Computed values

hydroxylated m-HfO2(-111) with terminal and bridging OH coverages of 2.3 and 2.3 nm⁻², O atom (in C2H6GaO; bonded to H and Ga, and to Hf of the surface) of the adsorbed product of the step O-GaEt2* + H2O → O-GaEt(OH)* + C2H6 (earlier: GaEt3 binds at O-H and loses Et as C2H6), adsorbate coverage of 0.76 per nm² | r2SCAN+rVV10 (remark: the product may have lower forms) | bond distance R(O–H) 0.96 Å | bond distance R(O–Ga) 1.91 Å | length of the O-Hf bond to the substrate 2.20 Å | perpendicular height above the outermost heavy atom of the adsorbate-free substrate 0.6 Å
α-cristobalite SiO2(101) with a single-silanol density of 4.9 nm⁻², reaction Al-O-H* + ZrCl4 → Al-O-ZrCl3* + HCl (next cycle's ligand exchange; following O-H* + AlMe3 → O-AlMe2* + CH4 and then O-AlMe2* + H2O → O-AlMe(OH)* + CH4 and then O-AlMe(OH)* + H2O → O-Al(OH)2* + CH4; the grafted Al is bonded to one O and one OH of the surface), in-plane supercell area of 1.63 nm² | r2SCAN+rVV10 (remark: not checked against measurements; the starting surface has a lower form) | initial-state adsorption energy ΔE_ads (negative if energetically favourable) -1.79 eV | energy of the separated products relative to the separated reactants -0.49 eV | energy of reaction ΔE_r at the most favourable site studied (reactants and products both separated) -0.69 eV | ΔE (separated reactants → adsorbed products, before desorption) -0.94 eV | energy of desorption of the volatile reaction product 0.45 eV
reaction Ru(PhEt)(chd)* + O* → Ru(PhEt)* + cyclo[CH(O)CH2CH2CHCHCH]* on Ru(10-11), PhEt: ethylbenzene, chd: 1,3-cyclohexadiene | harmonic transition-state theory on rev-vdW-DF2 (remark: this method missed its lab check on barriers; an adsorbed state has a lower form, perhaps behind a barrier; a lower path, on which other bonds change too, may exist; the path's real top is probably higher; only an estimate, as no saddle converged) | common logarithm of the rate constant of the forward reaction in s⁻¹ per site, at 200 °C and unit coverages -35.2 | common logarithm of the rate constant of the forward reaction in s⁻¹ per site, at 300 °C and unit coverages -26.7 | common logarithm of the rate constant of the forward reaction in s⁻¹ per site, at 400 °C and unit coverages -20.7
Si(100)-(2×1), with one Cl on each dimer atom, etch step Cl(g) → Cl (on its neighbour Si), with none of the surface's bonds parted (the first reaction of Cl• near the Si-Si back bond of (*O)(*Si)(*SiCl)SiCl; O inserted in one of its back bonds), 1.18 nm² cell | RPBE//r2SCAN+rVV10 (remark: r2SCAN+rVV10 missed its lab check on barriers; another bond may react more easily; its electronic state is in doubt; semilocal DFT tends to lower or remove radicals' barriers; the etchant has already bound at the start; the path was followed in a higher electronic state; the saddle may be that of another motion; without the halogen atom's spin-orbit coupling) | apparent activation barrier relative to the separated reactants -0.80 eV
4H-SiC (space group P63mc), Si on C's site next to vanadium (V, which isn't a vacancy) on Si's site, 4H polytype, charge -1, spin 1, on the quasi-cubic site of C and the quasi-cubic site of Si, about C3v symmetry, nucleus: Si with 3 Si at 2.17 to 2.18 Å and 1 V at 2.28 Å, part of the defect, 2.28 Å from the atom with the most spin | PBEsol on HSE06 geometries (remark: the isotropic part lacks core polarization) | isotropic hyperfine constant a(²⁹Si) 29.0 MHz | axial spin-dipolar term b of the ²⁹Si A-tensor (A∥ = a_iso + 2b) -0.36 MHz
H_i near SiO2 on polar-face 4H-SiC (model 3), 3.1 Å into the amorphous SiO2 from interface 1, the Si face, (0001), of 4H-SiC against SiO2, bonded to 1 O at charge +1, bonded to 1 Si at charge -1, Fermi level at the VBM of 4H-SiC, against H2 molecules | HISS (remark: one site in one model; its rebonding leaves an atom further out short of a bond; the defect moves or rebonds away from this site; not checked against measurements) | defect formation energy in charge state 0 1.68 eV
hydroxylated α-Al2O3(0001) substrate with 5.1 × 10¹⁴ terminal and 5.1 × 10¹⁴ bridging OH groups per cm², C atom (bonded to 3 H and C; 2.4 Å above the adsorbate-free surface's top heavy atom) of intact adsorbed acetylacetone (enol), adsorbate coverage of 0.73 per nm² | r2SCAN+rVV10 (remark: a bond of the surface opens) | bond distance R(C–H) 1.09 Å | carbon–carbon bond length 1.49 Å
titanium silicide TiSi2 (space group Fddd, no. 70), C54, axes ordered b < a < c, [100] uniaxial compression, transverse and shear stresses relaxed | RPBE | true stress in compression at 0.8% strain 2.44 GPa | true stress in compression at 2% strain 6.41 GPa | true stress in compression at 4% strain 14.0 GPa | true stress in compression at 6% strain 22.8 GPa | true stress in compression at 8% strain 32.8 GPa | true stress in compression at 10% strain 44.0 GPa
reaction Rh(Me-amd)(CO)2* → Rh(CH3NC(CH3)NCH2)(CO)2* + H* on Rh(111) precovered with 23.5 B per nm², 1.57 nm² cell, Me-amd: N,N'-dimethylacetamidinate | r2SCAN+rVV10//rev-vdW-DF2 (remark: this method puts whole depositions too far uphill; the surface itself rearranges; an adsorbed state may be short-lived; the layer rearranges into a lower form than its reference; the layer has a lower arrangement that the search missed; the search may have missed a lower arrangement of the layer; the slab's lower magnetic state isn't used) | reaction energy relative to isolated adsorbed species, without coadsorbate interactions -1.24 eV
ordered Hf0.5Zr0.5O2 (space group Pc, no. 7), defect pair of a substitutional Al impurity at the Hf site and a substitutional Si impurity at the Hf site (Al(Hf)–Si(Hf)), polar orthorhombic phase, Hf and Zr in alternate (001) planes, charge 0, spin 1/2, about C1 symmetry, nucleus: Hf with 7 O at 2.05 to 2.37 Å, 3.6 Å from the atom with the most spin | hybrid DFT (HSE06) (remark: a lower, rearranged state exists) | net unpaired spin inside the atomic Voronoi polyhedron 0.001 electrons | atomic d spin population ρ_d (PAW sphere) 0.001 electrons